KNbO3 (bulk, tetragonal, P4mm), zero external stress / r2SCAN+rVV10 (remark: not checked against measurements) / edge a of its 5-atom cell: 3.970 Å / edge b of its 5-atom cell: 3.970 Å / edge c of its 5-atom cell: 4.063 Å